Calculated properties

Task: estimate the PBEsol result for CuNi [C2/m].
Answer: volume 11 A^3/atom